* HfO4Zr [I-4m2, No. 119]: PBEsol calculated smallest direct gap 4.247 eV